Th3AmO8 (R-3m) by r2SCAN meta-GGA → largest local spin moment inside an integration sphere 4.68 Bohr magnetons
Cr2MnGa (Imm2) by r2SCAN meta-GGA → largest local spin moment inside an integration sphere 3.57 Bohr magnetons
Ba5Gd8Co4O21 (I4/m) by r²SCAN+U → largest local spin moment inside an integration sphere 6.87 Bohr magnetons, energy by which the best altermagnetic configuration is favored over the best non-altermagnetic one -1.1 meV per magnetic atom
Gd2PoS2 (P-3m1) by r²SCAN+rVV10 → largest local spin moment inside an integration sphere 6.97 Bohr magnetons